DFT results

We ran r2SCAN meta-GGA on an In atom (bonded to 4 O; 2.73 Å from the defect) at an O vacancy holding two H (charge +2; as one H on metal and a hydroxyl; the missing O was bonded to 3 In and 1 Ga; nearest metals Ga at 2.0 Å, In at 2.1 Å, In at 2.2 Å, In at 2.4 Å and In at 3.6 Å) in amorphous In-Ga mixed oxide with a molar In-to-Ga ratio of 3:1 (remark: not checked against measurements; a learned potential made the glass; without the cell's charged background, about 0.2 eV higher per unit of positive charge; with the core hole its sign may differ) and found that its initial-state In 1s core-level shift (CLS) from the mean In binding energy in the defect-free film is 0.39 eV and its In 1s binding energy shift without final-state effects, relative to the same atom in the absence of the defect is 0.18 eV.
We ran r2SCAN meta-GGA on an In atom (bonded to 6 O; 2.65 Å from the defect) (the higher in shift of 2 such) at interstitial H (charge -1; as a hydroxyl; nearest metals Zn at 2.4 Å, In at 2.6 Å, In at 2.6 Å, In at 2.7 Å and In at 2.9 Å) in amorphous In-Zn mixed oxide with a molar In-to-Zn ratio of 5:1 (remark: not checked against measurements; a learned potential made the glass; metals trap two of the electrons, and in HSE06 such forms are almost never as stable as charge +1; includes a lasting rearrangement of the glass; without the cell's charged background, about 0.2 eV higher per unit of positive charge; with the core hole its sign may differ) and found that its initial-state In 1s core-level shift (CLS) from the mean In binding energy in the defect-free film is -0.33 eV and its In 1s binding energy shift without final-state effects, relative to the same atom in the absence of the defect is 0.04 eV.
When an In atom (neighbours O at 2.08, 2.16, 2.20 and 2.29 Å; H at 1.79 Å; nearest metal In at 3.01 Å; 1.79 Å from the defect) at an O vacancy holding two H (charge 0; as two H on metals; the missing O was bonded to 4 In; nearest metals In at 2.1 Å, In at 2.2 Å, In at 2.5 Å, In at 2.5 Å and Ga at 3.6 Å) in amorphous InGaZnO_x (In/Ga/Zn molar ratio 3/1/2) is calculated with r2SCAN meta-GGA (remark: not checked against measurements; a learned potential made the glass; with the core hole its sign may differ), the initial-state In 1s core-level shift (CLS) from the mean In binding energy in the defect-free film is 0.38 eV and the In 1s binding energy shift without final-state effects, relative to the same atom in the absence of the defect is -0.28 eV.
We ran r2SCAN meta-GGA on an In atom (bonded to 5 O; 3.09 Å from the defect) at interstitial H (charge -1; as H on metal; nearest metals In at 1.8 Å, Zn at 2.6 Å, In at 3.1 Å, Zn at 3.1 Å and Zn at 3.1 Å) in amorphous In-Zn oxide (In:Zn = 1:1) (remark: not checked against measurements; a learned potential made the glass; usually not the lowest form at this charge; without the cell's charged background, about 0.2 eV higher per unit of positive charge; with the core hole its sign may differ) and found that its initial-state In 1s core-level shift (CLS) from the mean In binding energy in the defect-free film is 0.09 eV and its In 1s binding energy shift without final-state effects, relative to the same atom in the absence of the defect is 0.18 eV.
We ran r2SCAN meta-GGA on an In atom (bonded to 5 O; 3.49 Å from the defect) at interstitial H (charge -1; as H on metal; nearest metals In at 1.7 Å, Zn at 2.2 Å, Ga at 3.0 Å, In at 3.1 Å and In at 3.5 Å) in amorphous InGaZnO_x (In/Ga/Zn molar ratio 10/1/1) (remark: not checked against measurements; a learned potential made the glass; usually not the lowest form at this charge; includes a lasting rearrangement of the glass; without the cell's charged background, about 0.2 eV higher per unit of positive charge; with the core hole its sign may differ) and found that its initial-state In 1s core-level shift (CLS) from the mean In binding energy in the defect-free film is 0.19 eV and its In 1s binding energy shift without final-state effects, relative to the same atom in the absence of the defect is 0.01 eV.
When an In atom (bonded to 6 O; 3.16 Å from the defect) at an O vacancy (charge 0; the missing O was bonded to 1 Ga and 3 Zn; nearest metals Zn at 1.6 Å, Ga at 1.7 Å, Zn at 2.3 Å, Zn at 2.5 Å and In at 3.2 Å) in amorphous InGaZnO_x (In/Ga/Zn molar ratio 3/2/1) is calculated with r2SCAN meta-GGA (remark: not checked against measurements; a learned potential made the glass; with the core hole its sign may differ), the initial-state In 1s core-level shift (CLS) from the mean In binding energy in the defect-free film is 0.00 eV and the In 1s binding energy shift without final-state effects, relative to the same atom in the absence of the defect is -0.02 eV.
We ran r2SCAN meta-GGA on an In atom (neighbours O at 2.00, 2.06, 2.07 and 2.14 Å; nearest metal Zn at 3.34 Å; 2.29 Å from the defect) at an O vacancy (charge +2; the missing O was bonded to 1 In, 1 Ga and 1 Zn; nearest metals Zn at 1.8 Å, In at 2.3 Å, Ga at 2.5 Å, Ga at 3.5 Å and In at 4.0 Å) in underdense amorphous InGaZnO4 of density 5.24 g/cm³ (remark: not checked against measurements; a learned potential made the glass; includes a lasting rearrangement of the glass; without the cell's charged background, about 0.2 eV higher per unit of positive charge; with the core hole its sign may differ) and found that its initial-state In 1s core-level shift (CLS) from the mean In binding energy in the defect-free film is 0.35 eV and its In 1s binding energy shift without final-state effects, relative to the same atom in the absence of the defect is 0.96 eV.
When an In atom (bonded to 5 O; 3.96 Å from the defect) at interstitial H (charge -1; as a hydroxyl; nearest metals In at 2.3 Å, Ga at 2.5 Å, Ga at 2.6 Å, Ga at 2.7 Å and Zn at 3.0 Å) in amorphous InGaZnO_x (In/Ga/Zn molar ratio 2/3/1) is calculated with r2SCAN meta-GGA (remark: not checked against measurements; a learned potential made the glass; metals trap two of the electrons, and in HSE06 such forms are almost never as stable as charge +1; includes a lasting rearrangement of the glass; without the cell's charged background, about 0.2 eV higher per unit of positive charge; with the core hole its sign may differ), the initial-state In 1s core-level shift (CLS) from the mean In binding energy in the defect-free film is 0.45 eV and the In 1s binding energy shift without final-state effects, relative to the same atom in the absence of the defect is 0.06 eV.
When an In atom (bonded to 5 O; 3.39 Å from the defect) at interstitial H (charge +1; as a hydroxyl; nearest metals Zn at 2.3 Å, Ga at 2.5 Å, In at 2.6 Å, In at 3.4 Å and In at 3.4 Å) in amorphous In-Ga-Zn oxide (In:Ga:Zn = 4:1:1) is calculated with r2SCAN meta-GGA (remark: not checked against measurements; a learned potential made the glass; includes a lasting rearrangement of the glass; without the cell's charged background, about 0.2 eV higher per unit of positive charge; with the core hole its sign may differ), the initial-state In 1s core-level shift (CLS) from the mean In binding energy in the defect-free film is -0.03 eV and the In 1s binding energy shift without final-state effects, relative to the same atom in the absence of the defect is -0.07 eV.
We ran r2SCAN meta-GGA on an In atom (bonded to 6 O; 2.94 Å from the defect) at interstitial H (charge -1; as a hydroxyl; nearest metals In at 2.5 Å, In at 2.6 Å, In at 2.8 Å, In at 2.9 Å and In at 3.3 Å) in amorphous-phase In2O3 (remark: not checked against measurements; a learned potential made the glass; it may ionize in a larger cell; metals trap two of the electrons, and in HSE06 such forms are almost never as stable as charge +1; without the cell's charged background, about 0.2 eV higher per unit of positive charge; with the core hole its sign may differ) and found that its initial-state In 1s core-level shift (CLS) from the mean In binding energy in the defect-free film is 0.36 eV and its In 1s binding energy shift without final-state effects, relative to the same atom in the absence of the defect is 0.31 eV.
When an In atom (neighbours O at 2.06, 2.08, 2.29 and 2.35 Å; H at 1.75 Å; nearest metal Zn at 3.14 Å; 1.75 Å from the defect) at an O vacancy holding one H (charge -1; as H on metal; the missing O was bonded to 4 In; nearest metals In at 2.1 Å, In at 2.1 Å, In at 2.5 Å, In at 2.6 Å and In at 2.8 Å) in amorphous InGaZnO_x (In/Ga/Zn molar ratio 3/1/1) is calculated with r2SCAN meta-GGA (remark: not checked against measurements; a learned potential made the glass; it may ionize in a larger cell; metals trap two of the electrons, and in HSE06 such forms are almost never as stable as charge +1; without the cell's charged background, about 0.2 eV higher per unit of positive charge; with the core hole its sign may differ), the initial-state In 1s core-level shift (CLS) from the mean In binding energy in the defect-free film is 0.20 eV and the In 1s binding energy shift without final-state effects, relative to the same atom in the absence of the defect is 0.12 eV.
When an In atom (neighbours O at 2.03, 2.06, 2.12 and 2.14 Å; nearest metal Zn at 3.16 Å) in amorphous In-Zn oxide (In:Zn = 2:1) (defect-free, quenched sample 5) is calculated with r2SCAN meta-GGA (remark: not checked against measurements; a learned potential made the glass), the initial-state In 1s core-level shift (CLS) from the mean In binding energy in the defect-free film is 0.57 eV.
We ran r2SCAN meta-GGA on an In atom (bonded to 5 O and 1 H; to 5 O without the defect; 2.22 Å from the defect) at interstitial H (charge -1; as H on metal; nearest metals Zn at 1.6 Å, Zn at 1.9 Å, In at 2.2 Å, Zn at 3.0 Å and Zn at 3.1 Å) in amorphous In-Zn oxide (In:Zn = 1:3) (remark: not checked against measurements; a learned potential made the glass; usually not the lowest form at this charge; without the cell's charged background, about 0.2 eV higher per unit of positive charge; with the core hole its sign may differ) and found that its initial-state In 1s core-level shift (CLS) from the mean In binding energy in the defect-free film is -0.20 eV and its In 1s binding energy shift without final-state effects, relative to the same atom in the absence of the defect is -0.35 eV.
We ran r2SCAN meta-GGA on an In atom (neighbours O at 2.08, 2.16, 2.20 and 2.29 Å; H at 1.73 Å; nearest metal In at 3.26 Å; 1.73 Å from the defect) at two interstitial H from a split H2 (charge 0; as one H on metal and a hydroxyl; the metals nearest to either H are In at 1.7 Å, Ga at 2.5 Å, In at 2.7 Å, In at 2.8 Å and In at 3.0 Å) in amorphous In-Ga mixed oxide with a molar In-to-Ga ratio of 2:1 (remark: not checked against measurements; a learned potential made the glass; with the core hole its sign may differ) and found that its initial-state In 1s core-level shift (CLS) from the mean In binding energy in the defect-free film is 0.10 eV and its In 1s binding energy shift without final-state effects, relative to the same atom in the absence of the defect is -0.47 eV.
When an In atom (bonded to 5 O; to 4 O without the defect; 2.72 Å from the defect) at interstitial H (charge -1; as a hydroxyl; nearest metals Ga at 2.6 Å, In at 2.7 Å, In at 2.9 Å, In at 2.9 Å and Ga at 2.9 Å) in amorphous In-Ga mixed oxide with a molar In-to-Ga ratio of 1:1 is calculated with r2SCAN meta-GGA (remark: not checked against measurements; a learned potential made the glass; metals trap two of the electrons, and in HSE06 such forms are almost never as stable as charge +1; without the cell's charged background, about 0.2 eV higher per unit of positive charge; with the core hole its sign may differ), the initial-state In 1s core-level shift (CLS) from the mean In binding energy in the defect-free film is 0.09 eV and the In 1s binding energy shift without final-state effects, relative to the same atom in the absence of the defect is 0.03 eV.
We ran r2SCAN meta-GGA on an In atom (bonded to 5 O and 1 H; to 5 O without the defect; 1.90 Å from the defect) at interstitial H (charge -1; as H on metal; nearest metals In at 1.8 Å, In at 1.9 Å, Zn at 2.7 Å, Zn at 3.4 Å and In at 3.4 Å) in amorphous InGaZnO_x (In/Ga/Zn molar ratio 5/1/3) (remark: not checked against measurements; a learned potential made the glass; usually not the lowest form at this charge; includes a lasting rearrangement of the glass; without the cell's charged background, about 0.2 eV higher per unit of positive charge; with the core hole its sign may differ) and found that its initial-state In 1s core-level shift (CLS) from the mean In binding energy in the defect-free film is 0.00 eV and its In 1s binding energy shift without final-state effects, relative to the same atom in the absence of the defect is -0.08 eV.